Computed values

compound; symmetry; case; method; remark; result
diamond cubic Si; Fd-3m; S on Si's site, charge +1, spin 1/2, about C3v symmetry, nucleus: Si with 3 Si at 2.35 Å and 1 S at 2.42 Å, 3.97 Å from the atom with the most spin; DD-PBE0 on HSE06 geometries; -; net spin on the atom (in its Voronoi cell) 0.095 electrons
AlN (aluminium nitride); -; Hᵢ–O_N, charge +1, spin 1/2, about Cs symmetry, nucleus: Al with 4 N at 1.88 to 1.90 Å, 3.96 Å from the atom with the most spin, mean of 2 alike; r²SCAN on HSE06 geometries; this charge is never the stable one; net spin on the atom (in its Voronoi cell) 0.014 electrons
beta-trisilicon tetranitride; -; Y_Si, charge -2, spin 1/2, about Cs symmetry, nucleus: Si with 4 N at 1.62 to 1.76 Å, 3.07 Å from the atom with the most spin, mean of 2 alike; HSE06; this charge is never the stable one; "net spin on the atom (in its Voronoi cell) 0.013 electrons; net s spin on the atom (in its PAW sphere) 0.006 electrons; net p spin on the atom (in its PAW sphere) 0.007 electrons; net d spin on the atom (in its PAW sphere) 0.001 electrons"
4H-carborundum; P6₃mc, #186; B_C–B_C, 4H polytype, charge -1, spin 1/2, on the quasi-cubic site of C and the quasi-cubic site of C, about Cs symmetry, nucleus: Si with 3 C at 1.89 to 1.90 Å and 1 B at 1.92 Å, 1.92 Å from the atom with the most spin, mean of 2 alike; PBEsol on HSE06 geometries; -; net spin on the atom (in its Voronoi cell) 0.004 electrons
monoclinic hafnium(IV) oxide; -; Hᵢ–La_Hf, charge +1, spin 1/2, about C1 symmetry, nucleus: Hf with 7 O at 2.00 to 2.32 Å, 2.1 Å from the atom with the most spin; HSE06; -; "net spin on the atom (in its Voronoi cell) -0.013 electrons; net s spin on the atom (in its PAW sphere) -0.001 electrons; net d spin on the atom (in its PAW sphere) -0.013 electrons"
zinc-blende Si₀.₅Ge₀.₅; -; v_Si–C_Si, an ordered alloy, charge -1, spin 1/2, about Cs symmetry, nucleus: Si with 4 Ge at 2.40 to 2.45 Å, 4.33 Å from the atom with the most spin, mean of 2 alike; DD-PBE0 on HSE06 geometries; "the ground state is unsure; may be spin-contaminated"; net spin on the atom (in its Voronoi cell) 0.023 electrons
low quartz (silicon(IV) oxide); -; F_O–F_O, charge -1, spin 1/2, about C1 symmetry, nucleus: Si with 4 O at 1.58 to 1.63 Å, 3.14 Å from the atom with the most spin; r²SCAN on HSE06 geometries; this charge is never the stable one; net spin on the atom (in its Voronoi cell) 0.009 electrons